When InAl2Sb3 (#119) is calculated with LDA, the C33 is 78.39 GPa, the C44 is 35.75 GPa, the polycrystalline Poisson's ratio ν (Hill average) is 0.279, the HV (empirical estimate) is 4.221 GPa, the aggregate compressional wave velocity VP is 4.322 km s⁻¹ and the speed of sound (shear waves, polycrystal) is 2.393 km s⁻¹.